The (010) surface of FeNiB2 (P21/m) (4.5 Å film) was studied in PBE (remark: doubtful), where its E_surf equals 2.96 J/m^2.
Within PBE+D4, h-magnesium oxide(11-20) surface (P63/mmc) (film 5.2 angstroms in thickness) is found to have an E_surf of 1.33 J/m^2. Measurements on MgO (Fm-3m) find a mean surface energy of 1 J/m² (298 K, in vacuum or inert gas).
The (100) surface of B19 TiPt (Pmma) (6.9 Å film) was studied in PET-OMAD-S (machine-learned potential), where its E_surf equals 2.02 J/m^2.
Within PBE, the (110) surface of VRuSi (F-43m) (8.0 Å film) (remark: doubtful: it includes the strain energy of another functional's geometry) is found to have an E_surf of 1.98 J/m^2.
tin dioxide(0001) surface (P3121) (film 8.5 angstroms in thickness) was studied in r²SCAN, where its E_surf equals 0.59 J/m^2.
Sc2TiSiO7(010) surface (Cm) (film 4.3 angstroms in thickness) was studied in WC (remark: doubtful: it includes the strain energy of another functional's geometry), where its E_surf equals 1.38 J/m^2.
Within PBE, the (11-20) surface of InGa3P4 (P3m1) (4.0 Å film) is found to have an E_surf of 0.47 J/m^2.
orthorhombic magnesium silicon nitride(010) surface (Pna21) (film 6.5 angstroms in thickness) was studied in PET-OMat-S (machine-learned potential), where its E_surf equals 1.93 J/m^2.
The (001) surface of RhNi2Al3 (C2/m) (12.4 Å film) was studied in PBEsol, where its E_surf equals 1.77 J/m^2.
Within MACE-MPA-0 (machine-learned potential), ordered In0.75Ga0.25Te0.5Se0.5(100) surface (C2) (film 12.2 angstroms in thickness) is found to have an E_surf of 0.10 J/m^2.
epsilon-tantalum nitride(10-10) surface (P-62m) (film 16.5 angstroms in thickness) was studied in PBEsol, where its E_surf equals 3.01 J/m^2.
ordered TaAs0.5P0.5(100) surface (Imm2) (film 10.1 angstroms in thickness) was studied in PBE (remark: doubtful: it includes the strain energy of another functional's geometry), where its E_surf equals 2.36 J/m^2.